Compound & Space group & Case & Theory & Remark & Result \\
\hline
trigonal Cd$_{3}$Be$_{3}$S$_{5}$Se & P3m1, #156 & +2% [0001] uniaxial strain, lateral dimensions fixed & PET-MAD-S 1.6 (machine-learned potential) & - & energy relative to the unstrained cell 3.948 meV/atom; uniaxial stress, positive in tension 3.133 GPa \\
SnSi5C6 & P3m1 & +3% uniaxial strain along [0001] & GFN1-xTB (tight binding) & - & energy relative to the unstrained cell 12.54 meV/atom; uniaxial stress, positive in tension 11.38 GPa \\
InGa2PBi2 & I-4m2 & +1% uniaxial strain along [100] & SevenNet-0 (machine-learned potential) & - & energy relative to the unstrained cell 0.123 meV/atom; uniaxial stress, positive in tension 0.132 GPa \\
cubic perovskite KMgF3 & Pm-3m & -1% biaxial strain in the (110) plane & SevenNet-l3i5+D3(BJ) (machine-learned potential) & - & energy relative to the unstrained cell 1.217 meV/atom; mean in-plane stress, positive in tension -1.535 GPa \\
Ge3Si & P-6m2 & -1% uniaxial strain along [0001] & GFN1-xTB (tight binding) & - & energy relative to the unstrained cell 0.928 meV/atom; uniaxial stress, positive in tension -1.237 GPa \\
rhombohedral KNbS$_{3}$ & R3m, #160 & under uniaxial strain of +1.5% in the [0001] direction & DFT (PBE) & - & energy relative to the unstrained cell 0.693 meV/atom; uniaxial stress, positive in tension 0.761 GPa \\
tetragonal Ge$_{2}$Si & I$\bar{4}$m2, #119 & (001) biaxial strain, ε = -1% & DFT (PBEsol) & - & energy relative to the unstrained cell 2.131 meV/atom; mean in-plane stress, positive in tension -1.517 GPa \\
In3AsSb2 & I-4m2 & +1.5% biaxial strain in the (001) plane & DFT (PBEsol) & - & energy relative to the unstrained cell 2.583 meV/atom; mean in-plane stress, positive in tension 0.855 GPa \\
monoclinic Zr$_{2}$VN$_{3}$ & C2/m, #12 & (001) biaxial strain, ε = +1% & MACE-MPA-0 (machine-learned potential) & - & energy relative to the unstrained cell 3.106 meV/atom; mean in-plane stress, positive in tension 4.270 GPa \\
LiSrGaP2 & I-4m2 & -1% uniaxial strain along [110] & SevenNet-l3i5 (machine-learned potential) & - & energy relative to the unstrained cell 0.340 meV/atom; uniaxial stress, positive in tension -0.554 GPa \\
trigonal Te & P3121 & +1.5% uniaxial strain along [11-20] & MACE-MPA-0+D3(BJ) (machine-learned potential) & doubtful: it relaxed to a cell whose proportions differ from the given one's by over 8% & energy relative to the unstrained cell 0.417 meV/atom; uniaxial stress, positive in tension 0.284 GPa \\
monoclinic Hf$_{3}$Zr$_{2}$C$_{2}$N$_{3}$ & Cm, #8 & (100) biaxial strain, ε = -1.5% & PET-OMAD-S (machine-learned potential) & - & energy relative to the unstrained cell 8.147 meV/atom; mean in-plane stress, positive in tension -7.473 GPa \\
orthorhombic BaSiO$_{3}$ & Amm2, #38 & (001) biaxial strain, ε = -1% & DFT (PBEsol) & doubtful & energy relative to the unstrained cell 2.330 meV/atom \\
In4P2AsSb & R3m & +0.8% biaxial strain in the (0001) plane & DFT (PBE) & - & energy relative to the unstrained cell 1.181 meV/atom; mean in-plane stress, positive in tension 0.800 GPa \\
orthorhombic TiSO$_{5}$ & Pnma, #62 & under uniaxial strain of +2% in the [010] direction & rSCAN & - & energy relative to the unstrained cell 1.922 meV/atom; uniaxial stress, positive in tension 2.588 GPa \\
orthorhombic Ba$_{2}$LaCu$_{3}$O$_{7}$ & - & (001) biaxial strain, ε = +2% & DFT (PBEsol) & doubtful & energy relative to the unstrained cell 8.113 meV/atom; mean in-plane stress, positive in tension 4.996 GPa \\
monoclinic ordered Zr$_{0.5}$Ti$_{0.5}$Se$_{2}$ & P2/m, #10 & ε$_{biax}$ = +3% in the (100) plane, all other strains zero & PBE+D3(BJ) & - & energy relative to the unstrained cell 15.44 meV/atom; mean in-plane stress, positive in tension 3.610 GPa \\
rhombohedral ordered Mg$_{0.5}$Zn$_{0.5}$O & R$\bar{3}$m, #166 & -2.4% [1$\bar{1}$00] uniaxial strain, lateral dimensions fixed & PET-OMat-S (machine-learned potential) & - & energy relative to the unstrained cell 5.254 meV/atom; uniaxial stress, positive in tension -7.226 GPa \\
kyanite (Al2SiO5) & P-1 & +3% uniaxial strain along [001] & PET-MAD-S 1.6 (machine-learned potential) & - & energy relative to the unstrained cell 7.496 meV/atom; uniaxial stress, positive in tension 8.738 GPa \\
cubic ordered BaZr$_{0.5}$Ti$_{0.5}$O$_{3}$ & Fm$\bar{3}$m, #225 & (110) biaxial strain, ε = +0.8% & SevenNet-l3i5+D3(BJ) (machine-learned potential) & - & energy relative to the unstrained cell 1.742 meV/atom; mean in-plane stress, positive in tension 2.466 GPa \\
orthorhombic ordered Sn$_{0.25}$Ge$_{0.5}$Si$_{0.25}$O$_{2}$ & Immm, #71 & +4.5% [001] uniaxial strain, lateral dimensions fixed & SevenNet-0 (machine-learned potential) & - & energy relative to the unstrained cell 20.65 meV/atom; uniaxial stress, positive in tension 13.61 GPa \\
NiAg3 & P4/mmm & -1.5% uniaxial strain along [110], other dimensions held & MACE-MPA-0 (machine-learned potential) & - & energy relative to the unstrained cell 1.490 meV/atom; uniaxial stress, positive in tension -1.993 GPa \\
rhombohedral ordered Sc$_{0.5}$In$_{0.25}$Al$_{0.25}$N & R3m, #160 & (0001) biaxial strain, ε = +1.5% & PET-MAD-S 1.6 (machine-learned potential) & - & energy relative to the unstrained cell 7.514 meV/atom; mean in-plane stress, positive in tension 7.243 GPa \\
monoclinic SnGe$_{2}$O$_{6}$ & C2, #5 & (001) biaxial strain, ε = +1.2% & TPSS & - & energy relative to the unstrained cell 0.353 meV/atom; mean in-plane stress, positive in tension 0.495 GPa \\